Calculated properties

- substrate-free film of 6 cation layers cut parallel to (0001) from a wurtzite-type AlN crystal (P63mc), 2×2 cell, with 1 × (Cl⁻ added on the positive face and H⁺ added on the negative face) per 33 Å² cell, faces named by its polarization as cut: HSE06 on r2SCAN+rVV10 geometries (remark: not checked against measurements; the film left that phase as it relaxed, and what it became depends on the search) slab energy in excess of the bulk crystal and free HCl at 0 K, divided by the total area of both surfaces 1.527 J m⁻², energy with respect to bulk wurtzite (P63mc) and gas-phase HCl at 0 K 264.7 meV per cation
- TaN (P-6m2), V migration by the interstitial mechanism: RPBE on r2SCAN geometries (remark: not checked against measurements) in-plane migration barrier, (001) plane 2.66 eV, E_m (3D) 3.16 eV, highest saddle-point energy along the V diffusion path relative to bulk V 11.81 eV
- baddeleyite-type HfO2, Lu–Y complex (Lu_Hf–Y_Hf), charge -1, spin 1/2, about C1 symmetry, nucleus: Y with 7 O at 2.17 to 2.34 Å, part of the defect, 2.34 Å from the atom with the most spin: r2SCAN on HSE06 geometries (remark: this charge is never the stable one; the isotropic part lacks core polarization) ⁸⁹Y isotropic hyperfine coupling constant 3.91 MHz, Y-89 axial HFCC b (A∥ = a_iso + 2b) 0.16 MHz
- bare CoSi2(111), ending in a Si-Co-Si trilayer, ordered monolayer of the carboxylic acid C13H26O2 (R-COOH → RCOO* + ½ H2, R = dodecyl), 4.1 molecules per nm², 2 per cell: r2SCAN+rVV10 on rev-vdW-DF2 geometries (remark: not checked against measurements) average reaction energy per adsorbate (uncoated surface and gas as reference, negative = favourable) -2.36 eV, substrate work function before coating 5.34 eV
- amorphous Al2O3 layer between (001)-oriented TaN electrodes, model's only Ta atom bonded to five N in the electrode in a stack: PBEsol on r2SCAN geometries (remark: atoms' shifts narrowly missed their lab check; one small model of the interface; the stack has a lower, rebuilt form) initial-state Ta 4f binding energy minus its mean value inside the electrode -0.47 eV
- amorphous gallium-zinc oxide (2:1 Ga:Zn), Ga atom (bonded to 4 O at 1.79 to 1.87 Å), pristine structure from quench run 5: LAK on r2SCAN geometries (remark: such values missed their lab check; a learned potential made the glass) ⁷¹Ga C_Q -20.0 MHz
- 4H-SiC, O–H complex (O_C–H_i), cubic-like C lattice site (k), N↑ − N↓ = 1 at charge 0 and 0 at charge -1 (moments in μB), local-minimum but not lowest-energy structure at charge 0: HSE06 hybrid DFT (remark: one vibration describes it poorly; such barriers missed their lab check, and real ones can be far lower) classical barrier for electron capture at charge state 0 (configuration-coordinate diagram) 0.28 eV
- amorphous Al2O3 with 7.2 OH/nm², reaction O-H* + Si2Cl6 → O-Si(SiCl3)Cl2* + HCl (first ligand exchange; SiCl3 = trichlorosilyl), surface cell area 1.11 nm²: r2SCAN+rVV10 (remark: this method missed its lab check on barriers; a higher saddle may lie on the way; one patch of a glass that a learned potential made; other bonds change too) E_a from the adsorbed state 0.18 eV, E_TS − E(separated reactants) -1.17 eV, ΔE‡_rev (adsorbed products) 0.55 eV, E_a,overall incl. desorption (largest energy increase from any state to a later one) 0.45 eV
- amorphous In-Ga-Zn oxide (In:Ga:Zn = 1:4:1), Ga atom (bonded to 4 O at 1.82 to 1.88 Å) (the lower in coupling of 2 such), defect-free, quenched sample 8: r2SCAN with semicore states (remark: such values missed their lab check; a learned potential made the glass) ⁷¹Ga C_Q 12.8 MHz
- 2H-MoTe2 (P63/mmc), Mo-site Er (Er_Mo), using elemental reference phases for the atomic chemical potentials: HSE06 hybrid DFT (remark: a hybrid suits this metal reservoir poorly; the guest's 4f shell is frozen; not checked against measurements) ΔH_f (E_F = E_VBM + E_g/2) -0.82 eV, thermodynamically stable charge state at E_F = E_VBM + E_g/2 -1 e, ΔE_f(q = 0) with the Fermi energy at the VBM -0.62 eV, ΔE_f(q = -1) with the Fermi energy at the VBM -0.22 eV, ΔE_f(q = -2) with the Fermi energy at the VBM 0.52 eV, ΔE_f(q = -3) with the Fermi energy at the VBM 1.67 eV
- cubic Y2O3 (Ia-3), Zr–O complex (Zr_Y–O_i), minimum-energy configuration at every charge state: r2SCAN meta-GGA (remark: one charge would lose its carrier to a band; not checked against measurements) E(-/2-) - E_VBM 4.78 eV, pressure coefficient of ε(-1/-2) − E_V 24 meV/GPa, d[E_C − ε(-1/-2)]/dP 4 meV/GPa
- DD process e⁻ + NbF5(NC5H5) → NbF4(NC5H5)⁺ + F⁻ + e⁻ in the gas phase, py: pyridine: B2GP-PLYP-D3(BJ)//ωB97X-D3(BJ) (remark: not checked against measurements) 0 K thermochemical limit for the reaction 8.79 eV
- NiSi2 (Fm-3m), La migration by the vacancy mechanism, on Si's site, paired with a vacancy of Si: r2SCAN meta-GGA QTAIM (Bader) net atomic charge of La at the saddle point 1.44 e, transition-state lanthanum magnetic moment 0 μ_B, relaxation volume at the saddle point 8.1 Å³, shortest La-Ni interatomic distance at the saddle point 2.65 Å, shortest La-Si interatomic distance at the saddle point 2.89 Å
- product complex of the gas-phase abstraction Ni(tmeda)Cl2 + O → Ni(CH3N(CH3)CH2CHN(CH3)CH3)Cl2 + OH, triplet; tmeda: tetramethylethylenediamine: ωB97X-D3(BJ) d(C–H) for the bond broken by the reaction 4.18 Å, Mayer bond order of the C–H bond broken in the reaction 0.00, O-H bond distance (bond that forms during the reaction) 0.96 Å, O-H Mayer bond order (bond formed by the reaction) 0.98
- In-Ga-Zn oxide (amorphous, 1:2:1 metal atomic ratio), Ga atom (bonded to 3 O; to 4 O without the defect; 2.86 Å from the defect) at interstitial H (charge -1; as a hydroxyl; nearest metals Zn at 2.5 Å, Zn at 2.5 Å, Ga at 2.6 Å, Ga at 2.6 Å and Ga at 2.9 Å): HSE06 on r2SCAN geometries (remark: such values missed their lab check; a learned potential made the glass; metals trap two of the electrons, and in HSE06 such forms are almost never as stable as charge +1; includes a lasting rearrangement of the glass; the sign means little, as η is near 1) ⁷¹Ga C_Q -16.9 MHz
- N,F-codoped polar orthorhombic ZrO2 (Pca2_1) with N on 3.12% and F on 3.12% of the anion sites, unstressed, Zr32O60N2F2 simulation cell, uniform polarization switching through a tetragonal intermediate structure: r2SCAN meta-GGA (remark: not checked against measurements) polarization reversal barrier 45.5 meV per formula unit, end-point energy difference of the switching path (final minus initial) at fixed dopant arrangement 4.6 meV per formula unit, P_s along c (ΔP/2) 48.7 μC/cm²
- reaction Cu(P(CH3)3)(Cp)* → Cu(cyclo[CCHCHCHCH])(P(CH3)3)* + H* on Al-terminated θ-CuAl2(001) precovered with 2.7 CH3CH(CH2)CH3 per nm², 1.83 nm² surface supercell: rev-vdW-DF2 (remark: this method missed its lab check on clean surfaces' barriers; the surface itself rearranges; a bond is so stretched that an adsorbate may be little more than its pieces; the layer rearranges into a higher form than its reference, and a lower one may exist; the barrier may be far too high, as the path may not begin at the reactant's lowest pose; the search may have missed a lower arrangement of the layer) activation energy (E_a) relative to the adsorbed reactant state 0.95 eV
- near-surface diffusion of atomic F into the Ru(10-11) slab, 1.5 F atoms/nm², from the lowest-energy site within 2.15 Å below the surface to the lowest-energy site at a depth of 2.15–4.3 Å: BEEF-vdW on rescaled rev-vdW-DF2 geometries (remark: not checked against measurements; the saddle leads to a state with a displaced host atom; not the effective barrier, as the route passes a lower minimum that would trap the atom) energy of the saddle point relative to the starting site, without zero-point energy 0.21 eV
- In-Ga-Zn oxide (amorphous, 2:1:3 metal atomic ratio), Zn atom (bonded to 4 O; to 5 O without the defect; 2.65 Å from the defect) at interstitial H (charge -1; as a hydroxyl; nearest metals Zn at 2.3 Å, In at 2.5 Å, Zn at 2.6 Å, In at 2.8 Å and In at 2.8 Å): r2SCAN meta-GGA (remark: such values missed their lab check; a learned potential made the glass; it may ionize in a larger cell; metals trap two of the electrons, and in HSE06 such forms are almost never as stable as charge +1) C_Q (e²qQ/h) of ⁶⁷Zn 34.5 MHz, quadrupole asymmetry parameter η 0.55
- SiO2-covered Si(001) (model #3), Si atom (bonded to 4 Si at 2.39 to 2.56 Å; 1.9 Å from the defect's centre; 3.5 Å into the Si from the interface) at a Si vacancy with added H (charge +1; 3.1 Å into the Si from the interface) in a stack: HSE06 hybrid DFT (remark: one small model of the interface; atoms move off their sites) ground-state IAO charge of Si -0.03 e
- AlSb (F-43m), recoiling Al atom, bonded to 4 Sb, 144-atom cell at 0 K, kicked about 3° off [111], 3° from pointing at a bonded neighbour, on a line that passes 0.1 Å from the Sb atom 2.7 Å ahead, one trajectory after a recoil of 13.1 eV: r2SCAN molecular dynamics E_pot(t = 3.5 fs) − E_pot(perfect crystal) 0.64 eV, E_pot(t = 4.69 fs) − E_pot(perfect crystal) 1.28 eV, E_pot(t = 7.2 fs) − E_pot(perfect crystal) 3.57 eV, E_pot(t = 11.94 fs) − E_pot(perfect crystal) 10.10 eV, E_pot(t = 15.8 fs) − E_pot(perfect crystal) 10.28 eV, E_pot(t = 24.23 fs) − E_pot(perfect crystal) 1.27 eV
- interstitial H near the interface of HfO2 on Ge(001), 5.3 Å into the Ge from interface 2, the lower (001) face of Ge against HfO2, bonded to 2 Ge at charge +1, bonded to 1 Ge at charge -1: r2SCAN meta-GGA (remark: one site in one model; shallow levels aren't counted; its depth differs with its charge) stable charge state q for E_F = E_V (Ge) 1 e, most stable charge state for a Fermi level at the Ge conduction-band edge -1 e
- low-density amorphous structure of InGaZnO4 at 4.75 grams per cubic centimetre, H atom (of a hydroxyl; nearest O at 0.972 and 2.32 Å; its O has Ga at 2.05 Å (which has 5 O), Zn at 2.15 Å (4 O), In at 2.33 Å (5 O)) at interstitial H (charge +1; as a hydroxyl; nearest metals Ga at 2.4 Å, Zn at 2.6 Å, In at 2.7 Å, Ga at 3.2 Å and Zn at 3.3 Å): LAK on r2SCAN geometries (remark: such values missed their lab check, which had only other elements; a learned potential made the glass; includes a lasting rearrangement of the glass) quadrupolar coupling C_Q(²H) 0.282 MHz, quadrupole asymmetry parameter η 0.04
- In-Ga-Zn oxide (amorphous, 5:1:6 metal atomic ratio), Zn atom (bonded to 4 O; 3.32 Å from the defect) at an O vacancy (charge 0; the missing O was bonded to 1 In, 1 Ga and 2 Zn; nearest metals Ga at 1.4 Å, Zn at 1.6 Å, Zn at 1.7 Å, In at 2.7 Å and Zn at 3.3 Å): r2SCAN meta-GGA (remark: such values missed their lab check; a learned potential made the glass; the sign means little, as η is near 1) C_Q (e²qQ/h) of ⁶⁷Zn 17.2 MHz, quadrupole asymmetry parameter η 0.90
- Si DB with Si_2O backbonding near the Al2O3/Si(001) interface, 0.6 Å into the Si from interface 1, the upper (001) face of Si against Al2O3, total charge 0, reaction: Si-H + NH3 → Si-NH2 + H2: r2SCAN+rVV10 (remark: one path at one site in one model; the bonds that change differ from those named; the products have a lower arrangement; not checked against measurements) E_final − [E(isolated neutral passivated site) + E(NH3, gas)] 0.38 eV
- gaseous WCp(CO), name: carbonyl(cyclopentadienyl)tungsten: binary-encounter-Bethe (BEB) theory on G0W0 levels//ωB97X-D3(BJ) (remark: not checked against measurements; a ground state's spin is unsure) σ_ion (total, electron impact, 8 eV) 0.234 Å², σ_ion (total, electron impact, 10 eV) 1.37 Å², σ_ion (total, electron impact, 12 eV) 2.85 Å², σ_ion (total, electron impact, 15 eV) 5.14 Å², σ_ion (total, electron impact, 20 eV) 9.54 Å², σ_ion (total, electron impact, 30 eV) 15.7 Å²
- gas-phase dissociative electron attachment e⁻ + P(SiMe3)Cl2 → PCl2 + SiMe3⁻: CCSD(T)//ωB97X-D3(BJ) (remark: not checked against measurements) 0 K thermochemical limit for the reaction 2.02 eV
- gas-phase silylation MoHCp(CO)3 + SiH4 → MoH(SiH3)(CO)3 + CpH: ωB97X-D3(BJ) newly formed H–C bond distance in product 2 1.11 Å, Mayer's bond order for the new hydrogen-carbon bond in the second-listed product 0.92
- α-cristobalite SiO2(101) surface with 4.9 single silanol groups per nm², band of the Hf-O stretch of O bonded to Hf and Zr (mixed with the Zr-O stretch of O bonded to Hf and Zr; one mode per cell) at the reacting site after the step Zr-O-H* + HfCl4 → Zr-O-HfCl3* + HCl (earlier: ZrCl4 binds at O-H and loses Cl as HCl, then H2O replaces the grafted group's Cl with OH, releasing HCl (three times)), 1.6 nm² supercell: DFT (PBEsol) (remark: such values missed their lab check in r2SCAN+rVV10; the product may have lower forms; less sure, as it couples to atoms that were held) wave number (harmonic) 614 1/cm
- (0001) surface of GaN with three quarters of the topmost gallium atoms capped by NH2 and the remainder by NH3, etch step *Ga + *NH2 + HF(g) + HF(g) → *Ga-F + HF(g) + NH3(g) (HF turning NH2 into NH3, with a second HF as the proton's relay), surface unit cell of 1.05 nm²: HSE06-D3(BJ)//r2SCAN+rVV10 (remark: not checked against measurements; a barrierless path may exist; a higher saddle may lie on the way; the polar slab has an unscreened field; the saddle covers only a later part of the step; the saddle covers only part of the step) barrier for the reverse step, starting from the adsorbed products 0.18 eV
- monoclinic (P21/c) Hf0.25Zr0.75O2 with Sc on 12.5% of the cation sites and compensating vacancies on 3.12% of the O sites, stress-free, one quasi-random Zr21Hf7Sc4O62 cell: DFT (PBEsol) average low-frequency dielectric constant at constant strain 19.3, minimum principal static dielectric constant (clamped, constant strain) 16.5, intermediate principal component of the static permittivity tensor (clamped) 20.2, ε_max^S (static, largest principal value) 21.1
- Au(111) surface carrying 10.3 adsorbed oxygen atoms per nm², with no termination before adsorption, surface unit cell of 0.87 nm²: r2SCAN+rVV10 (remark: a rebuilt layer, which a real surface needn't reach; from a provisional projection) mean O-Au ICOHP for added oxygen bonded to 3 Au -2.92 eV, ⟨ICOBI⟩(O–Au), added O, CN_Au = 3 0.40